| crystal | symmetry | case | method | remark | frequency below which phonons carry 50% of the heat [THz] | mean free path below which phonons carry 50% of the heat [nm] |
|---|---|---|---|---|---|---|
| rutile SnO2 | P42/mnm | interstitial H, charge +1, no free-carrier scattering, 1e20 defects/cm³, 300 K, relaxation-time approximation | HSE06 (partly with r2SCAN force constants) + T-matrix and Boltzmann transport | the same calculation in r2SCAN missed its lab check on dopants that give free carriers; the defect's scattering is probably a little low | 2.8 | 82 |
| BN | F-43m | Mg on B's site, charge -1, no free-carrier scattering, 1e20 defects/cm³, 300 K, relaxation-time approximation | PBEsol (partly with r2SCAN force constants) + T-matrix and Boltzmann transport | the same calculation in r2SCAN missed its lab check on dopants that give free carriers; the defect's scattering is probably a little low | 6.4 | 390 |
| zinc-blende GaSb | - | Si substitutional on Sb, defect charge -1, conc. 1E20 cm-3, temp. 300 K, relaxation-time approx., w/o free-carrier scattering | PBEsol (partly with r2SCAN force constants) + T-matrix and Boltzmann transport | the same calculation in r2SCAN missed its lab check on dopants that give free carriers; the defect's scattering is probably a little low; the host's gap nearly or wholly closes in this functional | 1.1 | 420 |
| zinc indium gallium oxide ZnInGaO4 | R3m, no. 160 | B substitutional on Zn, modeled as ordered, q = +1 defects at 1E20/cm³, 300 K, single-mode relaxation-time approximation, no phonon scattering by electrons or holes | r2SCAN + T-matrix and Boltzmann transport | this method missed its lab check on dopants that give free carriers; the defect's scattering is probably a little low; the real, disordered material conducts heat much less well | 1.3 | 280 |
| wurtzite AlN | - | interstitial Ni, charge state 0, defect concentration 1×10²⁰ cm⁻³, T = 300 K, within the RTA | PBEsol (partly with r2SCAN force constants) + T-matrix and Boltzmann transport | the same calculation in r2SCAN missed its lab check | 3.6 | 170 |
| diamond-cubic Ge | Fd-3m | Li on Ge's site, charge -1, 2 unpaired electrons, no free-carrier scattering, 1e20 defects/cm³, 300 K, relaxation-time approximation | r2SCAN + T-matrix and Boltzmann transport | this method missed its lab check on dopants that give free carriers; leaves out scattering by the defect's spin or reorientation; rough, as its electronic state depends on the k-points; rough, as an atom is too loosely held to be harmonic | 0.85 | 720 |
| zinc-blende GaP | - | Cl substitutional on P, defect charge +2, conc. 1E20 cm-3, temp. 300 K, relaxation-time approx., w/o free-carrier scattering | PBEsol (partly with r2SCAN force constants) + T-matrix and Boltzmann transport | the same calculation in r2SCAN missed its lab check on dopants that give free carriers; the defect's scattering is probably a little low | 1.3 | 590 |
| zinc-blende Ge0.5Si0.5 | - | C substitutional on Ge, ordered crystal model, 1E20/cm3 uncharged defects, 300 K, relaxation-time approx. | HSE06 (partly with r2SCAN force constants) + T-matrix and Boltzmann transport | the same calculation in r2SCAN missed its lab check; the real, disordered material conducts heat much less well | 1.7 | 960 |
| zinc-blende AlAs | - | Mo substitutional on Al, defect charge +1, spin moment 2 μ_B, concentration 1·10²⁰ cm⁻³, RTA solution at T = 300 K, neglecting scattering by free electrons and holes | PBEsol (partly with r2SCAN force constants) + T-matrix and Boltzmann transport | the same calculation in r2SCAN missed its lab check on dopants that give free carriers; the defect's scattering is probably a little low; leaves out scattering by the defect's spin or reorientation | 1.5 | 310 |
| C | Fd-3m | Cu on C's site, neutral, 3 unpaired electrons, 1e20 defects/cm³, 300 K, relaxation-time approximation | r2SCAN + T-matrix and Boltzmann transport | this method missed its lab check; leaves out scattering by the defect's spin or reorientation | 10 | 220 |
| zinc-blende AlP | F-43m, no. 216 | Ge substitutional on P, defect charge -1, conc. 1E20 cm-3, temp. 300 K, relaxation-time approx., w/o free-carrier scattering | PBEsol (partly with r2SCAN force constants) + T-matrix and Boltzmann transport | the same calculation in r2SCAN missed its lab check on dopants that give free carriers; the defect's scattering is probably a little low | 2.1 | 200 |
| bixbyite In2O3 | - | Zr substitutional on In, In(C2) site, q = +1, without phonon-carrier scattering, n_def = 1e20 cm⁻³, T = 300 K, RTA | HSE06 (partly with r2SCAN force constants) + T-matrix and Boltzmann transport | the same calculation in r2SCAN missed its lab check on dopants that give free carriers; the defect's scattering is probably a little low | 1.6 | 130 |
| wurtzite ZnO | P63mc | In on Zn's site, charge +1, no free-carrier scattering, 1e20 defects/cm³, 300 K, relaxation-time approximation | HSE06 (partly with r2SCAN force constants) + T-matrix and Boltzmann transport | the same calculation in r2SCAN missed its lab check on dopants that give free carriers; the defect's scattering is probably a little low | 1.9 | 160 |
| 4H-SiC | P63mc | I on C's site, 4H polytype, hexagonal (h) C site, charge +3, no free-carrier scattering, 1e20 defects/cm³, 300 K, relaxation-time approximation | PBEsol (partly with r2SCAN force constants) + T-matrix and Boltzmann transport | the same calculation in r2SCAN missed its lab check on dopants that give free carriers; the defect's scattering is probably a little low; from a small supercell, whose images affect the defect strongly | 2.6 | 680 |
| c-Si | - | Cr on a lattice site, charge q = 0, 2S = 2, n_def = 1×10²⁰ cm⁻³, T = 300 K, BTE-RTA | r2SCAN + T-matrix and Boltzmann transport | this method missed its lab check; leaves out scattering by the defect's spin or reorientation | 1.6 | 1500 |
| aluminum antimonide AlSb | F-43m, no. 216 | Sn substitutional on Sb, defect charge -1, conc. 1E20 cm-3, temp. 300 K, relaxation-time approx., w/o free-carrier scattering | HSE06 (partly with r2SCAN force constants) + T-matrix and Boltzmann transport | the same calculation in r2SCAN missed its lab check on dopants that give free carriers; the defect's scattering is probably a little low; the change in the bonds probably reaches beyond the atoms calculated | 1.8 | 400 |